DFT results

According to r2SCAN, quasi-harmonic to first order, Ta7Cr (R-3m) has a mean linear thermal expansion at 300 K by r2SCAN of 6.3 10⁻⁶/K, a mean linear thermal expansion from 300 to 1000 K by r2SCAN of 6.6 10⁻⁶/K, a mean Grüneisen parameter at 300 K by r2SCAN of 1.48 and a thermal pressure coefficient at 300 K by r2SCAN of 3.46 MPa/K.
According to r2SCAN, quasi-harmonic to first order, monoclinic Ba₄Nb₂₅O₄₀ (P2/m) has a mean linear thermal expansion at 300 K by r2SCAN of 6.9 10⁻⁶/K, a mean linear thermal expansion from 300 to 1000 K by r2SCAN of 8.0 10⁻⁶/K, a mean Grüneisen parameter at 300 K by r2SCAN of 1.43 and a thermal pressure coefficient at 300 K by r2SCAN of 3.67 MPa/K.
At the r2SCAN, quasi-harmonic to first order level, Y3Ge5 (Fdd2) shows a mean linear thermal expansion at 300 K by r2SCAN of 14.3 10⁻⁶/K, a mean linear thermal expansion from 300 to 1000 K by r2SCAN of 14.8 10⁻⁶/K, a mean Grüneisen parameter at 300 K by r2SCAN of 1.78 and a thermal pressure coefficient at 300 K by r2SCAN of 3.30 MPa/K.
At the r2SCAN, quasi-harmonic to first order level, monoclinic O₆SbScSr₂ (P2₁/c) shows a mean linear thermal expansion at 300 K by r2SCAN of 8.6 10⁻⁶/K, a mean linear thermal expansion from 300 to 1000 K by r2SCAN of 9.9 10⁻⁶/K, a mean Grüneisen parameter at 300 K by r2SCAN of 1.59 and a thermal pressure coefficient at 300 K by r2SCAN of 4.00 MPa/K.